gas-phase dissociation ZnMe(OH)⁺ → Zn(OH)⁺ + CH3 by ωB97M-V//ωB97X-D3(BJ) (remark: not checked against measurements) => dissociation energy D_0 1.76 eV
BClI + Cl⁺ dissociation channel of isolated BCl₂I⁺ by ωB97M-V//ωB97X-D3(BJ) (remark: not checked against measurements) => dissociation energy D_0 8.39 eV
gas-phase dissociation AlCl2(NHtBu)⁻ → AlCl2⁻ + NHtBu by ωB97M-V//ωB97X-D3(BJ) (remark: not checked against measurements) => dissociation energy D_0 2.52 eV
gas-phase dissociation Zn(CH2Ph)Cl⁺ → Zn(CH2Ph) + Cl⁺ by ωB97M-V//ωB97X-D3(BJ) (remark: not checked against measurements) => dissociation energy D_0 9.40 eV
the gas-phase dissociation Y(NH2)2⁻ → Y(NH2) + NH2⁻ by ωB97M-V//ωB97X-D3(BJ) (remark: not checked against measurements) => dissociation energy D_0 3.67 eV
gas-phase dissociation SnMe(NMe2)2⁻ → Sn(NMe2)2 + CH3⁻ by ωB97M-V//ωB97X-D3(BJ) (remark: not checked against measurements) => dissociation energy D_0 2.91 eV
gas-phase dissociation HfEtCl2⁺ (rearranged) → HfEtCl⁺ (rearranged) + Cl by ωB97M-V//ωB97X-D3(BJ) (remark: not checked against measurements) => dissociation energy D_0 5.11 eV
gas-phase dissociation SiH2(OEt)⁻ → SiH(OEt)⁻ + H by ωB97M-V//ωB97X-D3(BJ) (remark: not checked against measurements) => dissociation energy D_0 3.30 eV
breakup of the free Fe(C₆H₆)⁺ cation into a neutral Fe atom and the fragment ion C₆H₆⁺ by ωB97M-V//ωB97X-D3(BJ) (remark: not checked against measurements; unsure, as CCSD(T) disagrees; a structure keeps a stray imaginary mode) => dissociation energy D_0 3.95 eV
the gas-phase dissociation TaF3(NH2)⁻ → TaF2(NH2) + F⁻ by ωB97M-V//ωB97X-D3(BJ) (remark: not checked against measurements) => dissociation energy D_0 3.87 eV
gas-phase reaction SiH(OH)₂⁻ → SiH(OH)⁻ + OH by ωB97M-V//ωB97X-D3(BJ) (remark: not checked against measurements) => dissociation energy D_0 4.78 eV
CoH₂Cl⁻(g) → CoHCl(g) + H⁻(g) by ωB97M-V//ωB97X-D3(BJ) (remark: not checked against measurements; unsure, as CCSD(T) disagrees) => dissociation energy D_0 3.36 eV
ReF₂ + O⁺ dissociation channel of isolated ReOF₂⁺ by ωB97M-V//ωB97X-D3(BJ) (remark: not checked against measurements; unsure, as CCSD(T) disagrees; a ground state's spin is unsure) => dissociation energy D_0 10.86 eV
gas-phase dissociation Mo(NtBu)Cl⁺ → MoCl⁺ + NtBu by ωB97M-V//ωB97X-D3(BJ) (remark: not checked against measurements) => dissociation energy D_0 5.15 eV
gas-phase dissociation Ru(acac)2⁻ → Ru(acac)⁻ + acac, acac: acetylacetonato by ωB97M-V//ωB97X-D3(BJ) (remark: not checked against measurements) => dissociation energy D_0 4.85 eV
the gas-phase dissociation Ti(MeCp)Br3⁺ → TiBr3⁺ + MeCp by ωB97M-V//ωB97X-D3(BJ) (remark: not checked against measurements) => dissociation energy D_0 3.08 eV